Calculated properties

DFT (r2SCAN) gives Ba3Mg2As4 (space group C2/m) an a-axis length of 17.21 Å, a b of 4.588 Å and a cell parameter along the c axis of 7.330 Å. DFT (PBEsol) gives a (110)-oriented Cs2NaTiF6 surface (space group Fm-3m) (9.3 Å slab) (remark: doubtful: the gap is so narrow that the bands may be crossed or inverted) a calculated band gap of 0.13 eV.